Simulation summary

## hydroxyl-terminated wurtzite ZnO(0001) with bridging OH at a surface density of 5.6 nm⁻², surface O atom (bonded to Zn, and to Si of the adsorbate; accepting an H bond from O; 0.7 Å above the adsorbate-free surface's top heavy atom) beside reacted SiCl4 (split into Cl3Si (on O) and Cl (on Zn)), at a coverage of 0.92/nm²
r²SCAN+rVV10 results
remark: the slab has an unscreened polarization field; other products may be lower
O-Zn bond distance: 1.97 Å
interatomic distance of the O-Si bond (substrate to adsorbate): 1.57 Å
length of the hydrogen bond accepted from oxygen, measured between H and the acceptor: 1.70 Å